At the vdW-DF3-opt2 level, the (010) surface of SrAg2GaSn (Imm2) (6.7 Å film) (remark: doubtful) shows a density of states within about 0.2 eV of the Fermi energy of 0.446 states/eV per atom.

At the r²SCAN level, the (10-10) surface of Ni6Cu3Sn2Sb (P-3m1) (10.8 Å film) shows a density of states within about 0.2 eV of the Fermi energy of 0.621 states/eV per atom.

At the HLE17 level, VIrAl2 (Fm-3m) shows a density of states within about 0.2 eV of the Fermi energy of 0.295 states/eV per atom, a ⟨vF⟩ of 7.257 10⁵ m/s, an electron spin polarization in an energy window around EF of 2.85 % and a maximum atom-resolved spin moment of 2.725 Bohr magnetons.

According to r²SCAN, a NiAgCu3(11-20) slab (R3m) (7.8 Å slab) has a density of states within about 0.2 eV of the Fermi energy of 0.467 states/eV per atom, an electron spin polarization in an energy window around EF of -28.32 % and a maximum atom-resolved spin moment of 0.747 Bohr magnetons.

At the r²SCAN level, a BaMg2PtAu(100) slab (I4mm) (4.4 Å slab) (remark: doubtful) shows a density of states within about 0.2 eV of the Fermi energy of 0.629 states/eV per atom.

According to HSE06, ScAuAg (I4mm) has a density of states within about 0.2 eV of the Fermi energy of 0.289 states/eV per atom and a ⟨vF⟩ of 6.746 10⁵ m/s.

At the r2SCAN+SOC level, an Au2Ag3(100) slab (Fdd2) (9.7 Å slab) (remark: doubtful) shows a density of states within about 0.2 eV of the Fermi energy of 0.248 states/eV per atom.

According to PBEsol, ordered HfSe1.5Te0.5 (Pm) has a density of states within about 0.2 eV of the Fermi energy of 0.114 states/eV per atom.

According to HSE06, a HfTiAsP(11-20) slab (P-3m1) (7.2 Å slab) has a density of states within about 0.2 eV of the Fermi energy of 0.396 states/eV per atom.

At the HSE06 level, a Co4PtNi(110) slab (Pmm2) (8.2 Å slab) shows a density of states within about 0.2 eV of the Fermi energy of 0.243 states/eV per atom, an electron spin polarization in an energy window around EF of -15.64 % and a maximum atom-resolved spin moment of 2.265 Bohr magnetons.

At the r2SCAN+D3(BJ) level, a PtSbSe(010) slab (Pmn2_1) (10.3 Å slab) shows a density of states within about 0.2 eV of the Fermi energy of 0.678 states/eV per atom.

According to r2SCAN+SOC, a ScCuGa2(001) slab (Cmcm) (9.5 Å slab) has a density of states within about 0.2 eV of the Fermi energy of 0.452 states/eV per atom.

According to HSE06, Au3Ag2In (P-6m2) has a density of states within about 0.2 eV of the Fermi energy of 0.261 states/eV per atom.

At the MS-B86bl level, CSi7 (C2/m) shows a density of states within about 0.2 eV of the Fermi energy of 0.376 states/eV per atom.

According to PBEsol, the (101) surface of Au2Sn (I4/mmm) (13.6 Å film) has a density of states within about 0.2 eV of the Fermi energy of 0.324 states/eV per atom.

At the HSE06 level, a HfZr2Rh3(001) slab (Immm) (14.9 Å slab) shows a density of states within about 0.2 eV of the Fermi energy of 0.352 states/eV per atom.

According to HSE06, a TaPd2(001) slab (I4/mmm) (8.4 Å slab) has a density of states within about 0.2 eV of the Fermi energy of 0.736 states/eV per atom.

At the BEEF-vdW level, a LaCu2SnSb(110) slab (P4/nmm) (6.6 Å slab) shows a density of states within about 0.2 eV of the Fermi energy of 0.430 states/eV per atom.

At the HISS level, an AgCu3Au4Sn4(010) slab (C2/m) (13.1 Å slab) (remark: doubtful: the k-mesh, or the interpolation on it, may be too coarse) shows a density of states within about 0.2 eV of the Fermi energy of 0.365 states/eV per atom.

According to HISS, a Ti8AlSb2(100) slab (C2/m) (13.3 Å slab) has a density of states within about 0.2 eV of the Fermi energy of 0.691 states/eV per atom.

According to HSE06, the (010) surface of TiMoAl2 (Imm2) (8.4 Å film) has a density of states within about 0.2 eV of the Fermi energy of 0.505 states/eV per atom.

At the PBEsol level, Ta4TiC5 (Immm) shows a density of states within about 0.2 eV of the Fermi energy of 0.294 states/eV per atom.

At the PBEsol level, a Hf2Nb2CN3(110) slab (P2/m) (10.7 Å slab) shows a density of states within about 0.2 eV of the Fermi energy of 0.362 states/eV per atom.

According to r2SCAN+D3(BJ), an ultrathin sheet of VTaCSe2 (P3m1) (2 ML) has a density of states within about 0.2 eV of the Fermi energy of 0.218 states/eV per atom.